First-principles data

## a-InGaZnO₄ at a low density of 5.24 g/cm³, O atom (bonded to 3 In and 1 Ga; 3.53 Å from the defect) at interstitial H (charge +1; as a hydroxyl; nearest metals Ga at 2.5 Å, Zn at 2.7 Å, In at 2.9 Å, Ga at 3.0 Å and In at 3.0 Å)
HSE06 on r2SCAN geometries results
remark: such values missed their lab check; a learned potential made the glass
¹⁷O quadrupolar coupling constant C_Q: -2.77 MHz